Calculated properties

crystal & space group & case & functional & result \\
\hline
LaGe2 & P6/mmm & - & PBEsol & lowest optical-branch frequency at the BZ center (negative for an imaginary mode) 26.01 cm^-1 \\
LaMnFe & Imma, No. 74 & - & MACE-MPA-0 (machine-learned potential) & lowest optical-branch frequency at the BZ center (negative for an imaginary mode) 58.62 cm^-1 \\
Ca$_2$HfPbO$_6$ & P4/mmm, No. 123 & - & MACE-MPA-0 (machine-learned potential) & lowest optical-branch frequency at the BZ center (negative for an imaginary mode) -167.1 cm^-1 \\
Sr$_2$N & R$\bar{3}$m, No. 166 & ε_[0001] = +2.4%, uniaxial & PBEsol & lowest optical-branch frequency at the BZ center (negative for an imaginary mode) 99.91 cm^-1 \\
ZrSiTe & P4/nmm, No. 129 & (100) biaxial strain, ε = +0.5% & LDA & lowest optical-branch frequency at the BZ center (negative for an imaginary mode) 86.79 cm^-1 \\
C40 CrSi2 & P6222 & +3% uniaxial strain along [0001] & SevenNet-0 (machine-learned potential) & lowest optical-branch frequency at the BZ center (negative for an imaginary mode) 116.6 cm^-1 \\
SnGeO$_4$ & I$\bar{4}$m2, No. 119 & - & PBE+D3(BJ) & lowest optical-branch frequency at the BZ center (negative for an imaginary mode) 131.1 cm^-1 \\
willemite-II Si$_3$N$_4$ & - & - & PBEsol & lowest optical-branch frequency at the BZ center (negative for an imaginary mode) 272.6 cm^-1 \\
hexagonal ZnTe & P6$_3$mc, No. 186 & - & Stillinger-Weber (force field) & lowest optical-branch frequency at the BZ center (negative for an imaginary mode) 58.59 cm^-1 \\
CuInO$_2$ & P6$_3$/mmc, No. 194 & keeping the CuGaO$_2$ lattice & PBEsol & lowest optical-branch frequency at the BZ center (negative for an imaginary mode) -44.41 cm^-1; average high-frequency dielectric constant 5.778; static refractive index n(0) averaged over directions 2.404 \\
Ba$_2$ZrPbO$_6$ & P4/mmm, No. 123 & - & SevenNet-0 (machine-learned potential) & lowest optical-branch frequency at the BZ center (negative for an imaginary mode) 64.12 cm^-1 \\
2H-SiC & P63mc & -0.75% biaxial strain in the (0001) plane & PBEsol & lowest optical-branch frequency at the BZ center (negative for an imaginary mode) 251.6 cm^-1 \\
PbMg$_2$N$_2$ & P$\bar{3}$m1, No. 164 & - & PET-OMat-S (machine-learned potential) & lowest optical-branch frequency at the BZ center (negative for an imaginary mode) 57.62 cm^-1 \\
MoSe$_2$ & - & two-dimensional crystal, under an in-plane biaxial strain of -0.5% & PBEsol & lowest optical-branch frequency at the BZ center (negative for an imaginary mode) 168.3 cm^-1 \\
Mg$_3$Zn$_2$CdS$_3$Se$_3$ & P31m, No. 157 & ε_[0001] = +2.4%, uniaxial & r2SCAN+D4 & lowest optical-branch frequency at the BZ center (negative for an imaginary mode) 65.66 cm^-1; average high-frequency dielectric constant 4.927; static refractive index n(0) averaged over directions 2.220 \\
HfSSe & P3m1, No. 156 & at a pressure of 1 GPa & PBE+D3(BJ) & lowest optical-branch frequency at the BZ center (negative for an imaginary mode) 111.0 cm^-1 \\